Calculated properties

wurtzite AlN with Ca on 16.7% of the cation sites and Zr on 16.7% of the cation sites, (0001) film at -2% biaxial strain, one quasi-random Al32Ca8Zr8N48 cell, lowest unconstrained path found for polarization reversal in 48 formula units / HSE06 on r2SCAN+rVV10 geometries / computed band gap Eg (at the transition state): 2.72 eV